| Formula | Symmetry | Theory | Remark | Result |
|---|---|---|---|---|
| trigonal Bi$_{2}$UO$_{6}$ | No. 164 | r2SCAN+rVV10 | - | enthalpy of formation -2.27 eV/atom |
| orthorhombic K$_{3}$NaCu$_{2}$As$_{2}$ | No. 25 | r2SCAN | - | computed band gap 0.83 eV |
| Cu2ZnSiSe4 | I-4 | r2SCAN+rVV10 | - | enthalpy of formation -0.48 eV/atom |
| orthorhombic Li$_{2}$NiF$_{4}$ | No. 74 | HSE06 | - | computed E$_{g}$^dir 6.43 eV |
| hexagonal WTeS | No. 186 | HSE06 | - | computed band gap 1.08 eV |
| orthorhombic PbNi$_{2}$TeO$_{6}$ | No. 63 | r2SCAN+rVV10 | - | largest site-resolved magnetic moment 1.63 μB; magnetization 0.00 T; FM stabilisation energy against the most favourable competing order -7 meV per magnetic atom |
| monoclinic Cu$_{2}$Ti$_{2}$O$_{5}$ | No. 12 | PBEsol, on the structure from HSE06, of the electrons alone | - | n (PBEsol) 2.787; birefringence Δn calculated with PBEsol 0.408 |
| orthorhombic CaFe$_{2}$Se$_{4}$ | No. 65 | r2SCAN | - | computed band gap 1.04 eV |
| tetragonal CdHfO$_{3}$ | No. 140 | r2SCANh | - | average volume per atom 12.7 A^3/atom |
| orthorhombic Cs$_{2}$CrCl$_{4}$ | No. 64 | r2SCAN | - | CBM spin splitting 1.60 eV |
| orthorhombic CsTcO(OH)F$_{2}$ | No. 62 | r2SCAN | - | enthalpy of formation -2.11 eV/atom |
| rhombohedral FeNiSi$_{2}$ | No. 146 | r2SCAN | the magnetic order is undecided | largest site-resolved magnetic moment 0.55 μB; magnetization 0.00 T; abs(P(E$_{F}$)) 0.0 %; FM stabilisation energy against the most favourable competing order -1 meV per magnetic atom |
| orthorhombic AgMgPtO$_{4}$ | No. 74 | r2SCAN | - | largest site-resolved magnetic moment 0.43 μB; magnetization 0.00 T; FM stabilisation energy against the most favourable competing order -9 meV per magnetic atom |
| hexagonal Ca$_{2}$La$_{3}$Sb$_{3}$As | No. 193 | r2SCAN | - | largest site-resolved magnetic moment 0.04 μB; magnetization 0.02 T; abs(P(E$_{F}$)) 40 % |
| triclinic BaCdAu$_{2}$(CN)$_{6}$ | No. 1 | r2SCAN | - | average volume per atom 21.8 A^3/atom |
| Gd2NI3 | C2/m | r2SCAN+rVV10 | - | magnetization M 0.00 μ_B/atom |